TASK gives lithium bisulfide (LiSH) (Cc) a calculated excess of the least direct gap over the band gap in TASK of 0.00 eV.
TASK predicts that SrBe3O4 (P-62c) has a calculated excess of the least direct gap over the band gap in TASK of 0.00 eV.
TASK gives SrGaAsO (P63mc) a calculated excess of the least direct gap over the band gap in TASK of 0.00 eV.
TASK gives Cd2MgLi3P3 (Imm2) a calculated excess of the least direct gap over the band gap in TASK of 0.21 eV.